We ran r2SCAN on a Si monovacancy near the interface between Si₂N₂O and Si(001) (0.9 Å from interface 1 into the Si, bonds to 2 N and 2 Si) (remark: one site in one model; one charge is only metastable; a nearby site is lower; a lower state of another sort isn't counted; includes a wider rearrangement of the stack; the carrier is trapped on other atoms nearby; its rebonding leaves an atom further out short of a bond; the same calculation in HSE06 missed its lab check) and found that its +2/+1 CTL with respect to the VBM of Si is -0.15 eV and its -1/-2 CTL with respect to the VBM of Si is 0.92 eV.

We ran r2SCAN on P on Si's site with added H near the interface of SiO2 on Si(001) (2.7 Å into the Si from interface 1) (remark: one site in one model; a metastable level in HSE06; includes a wider rearrangement of the stack; its depth differs with its charge; the same calculation in HSE06 missed its lab check) and found that its +2/+1 CTL with respect to the VBM of Si is 0.13 eV.

We ran HISS on V_O + H near the Si₄O₅N₂/Si(001) interface (at a depth of 1.5 Å in amorphous Si₄O₅N₂ from interface 1) (remark: one site in one model; the passivant doesn't stay bonded at the defect; the same calculation in HSE06 missed its lab check) and found that its +1/-1 CTL with respect to the VBM of Si is 0.89 eV.

We ran r2SCAN on Ge on Si's site near the interface of HfO2/SiO2 on Si(001) (0.7 Å into the amorphous SiO2 from interface 2, the first interface of SiO2 with HfO2, at a site bonded to 4 O) (remark: one site in one model; a metastable level in HSE06; includes a wider rearrangement of the stack; not converged with the cell's size; the same calculation in HSE06 missed its lab check) and found that its 0/-1 CTL with respect to the VBM of Si is 0.31 eV.

When a Si monovacancy near the interface between Si₃N₄ and Si(001) (located in Si, interface 1 at a distance of 1.2 Å) is calculated with HSE06 (remark: one site in one model; one charge is only metastable; the defect moves or rebonds away from this site; includes a wider rearrangement of the stack; its rebonding leaves an atom further out short of a bond; this method missed its lab check), the +2/0 CTL with respect to the VBM of Si is -0.78 eV and the +1/0 CTL with respect to the VBM of Si is -1.37 eV.

When N_Si + H near the HfO₂/Si(001) interface (1.8 Å below the upper HfO₂/Si(001) interface (interface 1), in the Si) is calculated with r2SCAN (remark: one site in one model; one charge is only metastable; the passivant doesn't stay bonded at the defect; includes a wider rearrangement of the stack; its depth differs with its charge; the same calculation in HSE06 missed its lab check), the +2/0 CTL with respect to the VBM of Si is -1.71 eV, the +1/0 CTL with respect to the VBM of Si is -3.26 eV and the 0/-1 CTL with respect to the VBM of Si is 1.94 eV.

We ran HISS on an O vacancy near the interface of Hf₀.₅Zr₀.₅O₂/SiO₂ on Si(001) (0.9 Å from the second SiO₂/Hf₀.₅Zr₀.₅O₂ interface, numbered 3, into amorphous Hf₀.₅Zr₀.₅O₂, 1 Si + 2 Zr bonded) (remark: one site in one model; one charge is only metastable; the same calculation in HSE06 missed its lab check) and found that its +1/0 CTL with respect to the VBM of Si is -0.08 eV.